First-principles data

As measured, ZnSiAs2 (I-42d) has a density of 4.7 g/cm³ (chalcopyrite). When chalcopyrite zinc silicon diarsenide is calculated with r2SCAN meta-GGA, the density is 4.71 g/cm³, the energy above competing phases is -106 meV/atom and the cohesive energy is 3.25 eV/atom.

When BaCaTc<sub>2</sub>O<sub>6</sub> [#63] is calculated with r2SCAN meta-GGA, the density is 6.25 g/cm³, the energy above competing phases is 51 meV/atom and the cohesive energy is 5.74 eV/atom.